Calculated properties

With rev-vdW-DF2, we obtain for Ta$_2$BSe$_2$ (R$\bar{3}$m) a heat of formation of -0.8 eV/atom. With DFT-LDA, we obtain for KLuTe2 (P63/mmc) a heat of formation of -1.3 eV/atom. With r2SCAN meta-GGA, we obtain for FeV$_2$S$_4$ (C2/m) (remark: doubtful) a heat of formation of -1.0 eV/atom. With HSE06 hybrid DFT, we obtain for Pt$_7$Pd (Fm$\bar{3}$m) (remark: doubtful: it includes the strain energy of another functional's geometry) a heat of formation of 0.0 eV/atom. Calculations on Cd2HgMg2S4Se (C2) (C2 order with 56% unlike pairs) with PET-OMAD-S (machine-learned potential) yield a heat of formation of -0.8 eV/atom. With r2SCAN meta-GGA, we obtain for CdAl$_4$Sb$_4$Te (R3m) (remark: doubtful: it includes the strain energy of another functional's geometry) a heat of formation of -0.3 eV/atom. Calculations on Ag$_2$SbAlTe$_4$ (C2) with HSE06 hybrid DFT yield a heat of formation of -0.2 eV/atom. Calculations on ZrSi3C2Ge2 (P-4m2) with HSE06 hybrid DFT (remark: doubtful: it includes the strain energy of another functional's geometry) yield a heat of formation of 0.0 eV/atom. With DFT-LDA, we obtain for Sc$_4$RuNi$_2$Zn (R$\bar{3}$m) (remark: doubtful: it includes the strain energy of another functional's geometry) a heat of formation of -0.5 eV/atom. With SevenNet-l3i5 (machine-learned potential), we obtain for La3Ni2 (I4/mmm) a heat of formation of -0.3 eV/atom. Calculations on FePd$_4$Pt$_4$ (C2/m) with PET-OMat-S (machine-learned potential) yield a heat of formation of -0.1 eV/atom. With PET-OMat-S (machine-learned potential), we obtain for Cu$_4$CdSnS$_6$ (P2/m) a heat of formation of -0.2 eV/atom. Calculations on Sc$_4$IrCu$_3$ (P4/mmm) with r2SCAN meta-GGA yield a heat of formation of -0.5 eV/atom. With SevenNet-l3i5 (machine-learned potential), we obtain for Sr$_2$BiAsO$_2$Te$_3$ (Cm) a heat of formation of -1.3 eV/atom. Calculations on BaAl$_2$ZrO$_6$ (P4/mmm) with DFT (PBEsol) yield a heat of formation of -2.9 eV/atom. Calculations on UNi$_2$B$_2$C (I4/mmm) with N12 yield a heat of formation of -0.5 eV/atom.